crystal  symmetry  theory  compression modulus [GPa]  lab value
agricolaite (K4UO2(CO3)3)  -  DFT (r2SCAN)  33  -
ZrAu6In  C2/m, monoclinic  DFT (r2SCAN)  138  -
Mn2GaAl  P4/mmm  DFT (r2SCAN)  101  -
Ca2Ni2Zn  Immm  DFT (r2SCAN)  65  -
Sc8PtCu2  C2/m, monoclinic  DFT (r2SCAN)  79  -
cubic boron monoarsenide  -  DFT (r2SCAN)  141  bulk modulus 148 GPa (cubic)
Hf4CS5  C2/m  DFT (r2SCAN)  88  -
La3RhPt2Sn3  P-62m, hexagonal  DFT (r2SCAN)  101  -